Relaxed structures from a DFT study of gaseous InCp3; name: tris(cyclopentadienyl)indium

They can include metastable forms and fragments. An ion may have rearranged or come apart. Learned potentials proposed many of the starting structures.

The neutral form of InCp3 (15 C, 15 H and 1 In atoms, singlet), relaxed in ωB97X-D3(BJ):
31
pbc="F F F"
In -0.032 0.001 0.019
C -0.266 0.781 2.951
C 0.004 1.604 1.845
C -1.21 1.649 1.026
C -2.191 0.855 1.705
C -1.608 0.333 2.864
H 0.445 0.523 3.738
H 0.894 2.212 1.674
H -1.402 2.388 0.245
H -3.214 0.692 1.361
H -2.094 -0.342 3.57
C 1.202 -2.05 0.995
C 1.853 -2.579 -0.113
C 0.874 -2.988 -1.069
C -0.392 -2.716 -0.567
C -0.238 -2.086 0.732
H 1.654 -1.705 1.927
H 2.935 -2.652 -0.24
H 1.089 -3.421 -2.048
H -1.347 -2.93 -1.049
H -1.001 -2.063 1.514
C -0.668 1.81 -2.504
C 0.363 2.633 -1.964
C 1.431 1.831 -1.58
C 1.084 0.453 -1.851
C -0.246 0.483 -2.468
H -1.635 2.159 -2.872
H 0.308 3.717 -1.844
H 2.375 2.164 -1.145
H 1.794 -0.368 -1.974
H -0.76 -0.388 -2.877

The cation of InCp3 (15 C, 15 H and 1 In atoms, charge +1, doublet), relaxed in ωB97X-D3(BJ):
31
pbc="F F F"
In -0.152 -0.072 0.469
C -0.44 1.114 2.904
C -0.306 1.868 1.701
C -1.533 1.659 0.926
C -2.359 0.776 1.693
C -1.688 0.459 2.891
H 0.308 1.062 3.696
H 0.46 2.614 1.484
H -1.836 2.24 0.054
H -3.35 0.43 1.396
H -2.061 -0.21 3.668
C 1.586 -2.285 0.775
C 1.926 -2.777 -0.456
C 0.717 -3.047 -1.214
C -0.374 -2.724 -0.453
C 0.109 -2.171 0.835
H 2.261 -2.037 1.597
H 2.941 -2.964 -0.81
H 0.693 -3.467 -2.221
H -1.425 -2.867 -0.711
H -0.426 -2.386 1.768
C -0.449 2.013 -2.53
C 0.572 2.685 -1.904
C 1.49 1.707 -1.368
C 0.972 0.395 -1.626
C -0.201 0.584 -2.401
H -1.303 2.455 -3.046
H 0.689 3.766 -1.825
H 2.436 1.929 -0.867
H 1.544 -0.538 -1.571
H -0.798 -0.213 -2.853

The anion of InCp3 (15 C, 15 H and 1 In atoms, charge -1, doublet), relaxed in ωB97X-D3(BJ):
31
pbc="F F F"
In -0.999 0.002 -0.34
C -0.122 -0.112 3.115
C 0.364 0.753 2.136
C -0.759 1.427 1.535
C -1.942 0.97 2.237
C -1.546 0.019 3.174
H 0.478 -0.806 3.71
H 1.405 0.899 1.846
H -0.683 2.351 0.953
H -2.963 1.306 2.039
H -2.213 -0.553 3.825
C -0.893 -2.859 -0.863
C -0.341 -2.183 0.293
C 1.071 -2.029 0.046
C 1.347 -2.534 -1.223
C 0.133 -3.043 -1.786
H -1.94 -3.147 -0.986
H -0.799 -2.146 1.287
H 1.779 -1.576 0.742
H 2.319 -2.508 -1.724
H 0.027 -3.478 -2.784
C -0.343 1.894 -2.453
C 0.158 3.026 -1.813
C 1.296 2.642 -1.035
C 1.497 1.271 -1.188
C 0.459 0.758 -2.046
H -1.203 1.852 -3.125
H -0.263 4.033 -1.873
H 1.883 3.307 -0.395
H 2.283 0.667 -0.732
H 0.513 -0.202 -2.57

The neutral form of InCp2 (10 C, 10 H and 1 In atoms, doublet), relaxed in ωB97X-D3(BJ):
21
pbc="F F F"
In -1.145 -0.093 -0.209
C 0.665 2.332 -0.602
C -0.571 2.178 -1.24
C -0.427 1.099 -2.221
C 0.917 0.643 -2.146
C 1.574 1.391 -1.157
H 0.888 3.048 0.19
H -1.456 2.805 -1.12
H -1.155 0.849 -2.994
H 1.351 -0.152 -2.755
H 2.614 1.26 -0.849
C -0.535 -2.581 0.944
C -1.303 -2.037 1.999
C -0.747 -0.795 2.369
C 0.391 -0.549 1.537
C 0.517 -1.677 0.644
H -0.718 -3.53 0.438
H -2.197 -2.488 2.435
H -1.103 -0.136 3.163
H 1.111 0.262 1.642
H 1.329 -1.831 -0.068

The cation of InCp2 (10 C, 10 H and 1 In atoms, charge +1, singlet), relaxed in ωB97X-D3(BJ):
21
pbc="F F F"
In -0.383 0.416 -0.418
C -1.713 0.683 1.518
C -0.544 1.494 1.677
C -0.568 2.509 0.667
C -1.75 2.321 -0.12
C -2.459 1.193 0.408
H -2.002 -0.156 2.154
H 0.212 1.383 2.456
H 0.165 3.307 0.542
H -2.077 2.953 -0.947
H -3.419 0.815 0.052
C 2.137 -0.684 -1.025
C 0.765 -0.948 -1.562
C 0.357 -2.248 -0.943
C 1.35 -2.644 -0.102
C 2.446 -1.681 -0.152
H 2.767 0.156 -1.325
H 0.564 -0.774 -2.628
H -0.571 -2.777 -1.172
H 1.347 -3.551 0.506
H 3.376 -1.768 0.412

The anion of InCp2 (10 C, 10 H and 1 In atoms, charge -1, singlet), relaxed in ωB97X-D3(BJ):
21
pbc="F F F"
In -0.939 -0.149 -0.464
C 1.355 1.465 -0.869
C 0.472 2.339 -0.175
C -0.505 2.798 -1.1
C -0.231 2.208 -2.358
C 0.914 1.382 -2.218
H 2.218 0.951 -0.439
H 0.544 2.619 0.88
H -1.332 3.478 -0.875
H -0.815 2.346 -3.272
H 1.383 0.79 -3.01
C -0.401 -2.946 0.618
C -1.408 -2.501 1.508
C -0.897 -1.395 2.236
C 0.435 -1.157 1.798
C 0.741 -2.117 0.793
H -0.487 -3.777 -0.088
H -2.414 -2.92 1.601
H -1.43 -0.827 3.004
H 1.106 -0.379 2.168
H 1.693 -2.208 0.261
